Calculated properties

With HSE06, we obtain for the complex formed by a hydrogen interstitial defect and a hydrogen interstitial defect in beta-silicon nitride (P63/m) (lowest-energy configuration for each charge state) (remark: the pair may not be bound; not checked against measurements) a relaxation volume (charge -2, Fermi level at the valence band top) of 8.0 Å³, a relaxation volume (charge -2, Fermi level at the conduction band bottom) of 3.6 Å³, a slope of the formation energy with tensile biaxial strain in the (001) plane (charge -2, Fermi level at the valence band top) of -292 meV/%, a slope of the formation energy with tensile strain under uniaxial stress along [100] (charge -2, Fermi level at the valence band top, minimum over orientations) of -105 meV/% and a slope of the formation energy with tensile strain under uniaxial stress along [100] (charge -2, Fermi level at the valence band top, maximum over orientations) of -47 meV/%.
With r²SCAN+rVV10, we obtain for Zn adatom on free-standing 1L 1H-WS2 with one top-face S atom exchanged for O (activated state for permeation through the membrane) a shortest Zn-W distance of 2.46 Å and a deformation energy of the sheet of 7.22 eV.
Calculations on the reaction Hf(NMe2)4 → Hf(NMe2)3* + NMe2* (Hf(NMe2)4 = tetrakis(dimethylamido)hafnium) at a full inhibitor layer of butyl(dimethylamino)dimethylsilane (bound by SiMe2(nBu)(NMe2) → SiC8H20N* + ½ H2; 1.3 per nm²) on pristine Cu(111) (simulation cell cross-section 1.48 nm²) with rev-vdW-DF2//r²SCAN+rVV10 (remark: not checked against measurements; an unconfirmed saddle; the inhibitors move aside, over an unknown barrier) yield a transition-state energy (relative to the separated reactants) of 0.46 eV and an activation barrier (from the adsorbed state) of 1.20 eV.
With LAK on r²SCAN geometries, we obtain for a Zn atom (bonded to 3 O; to 4 O without the defect; 3.23 Å from the defect) at an O vacancy holding two H (charge +2; as one H on metal and a hydroxyl; the missing O was bonded to 2 Ga and 2 Zn; nearest metals Ga at 1.8 Å, Zn at 2.2 Å, Ga at 2.3 Å, Zn at 2.5 Å and Ga at 3.2 Å) in amorphous Ga-Zn oxide (Ga:Zn = 5:1) (remark: such values missed their lab check; a learned potential made the glass) a quadrupole coupling C_Q of ⁶⁷Zn of 46.5 MHz.